Calculated properties

| crystal | space group | method | result |
|---|---|---|---|
| Hf₄NbWN₆ | #38 | r²SCAN | bulk modulus 296 GPa |
| ordered Mg₀.₆Hg₀.₄Se₀.₂Te₀.₈ | #160 | SevenNet-0 (machine-learned potential) | volume 33.9 Å³ per atom |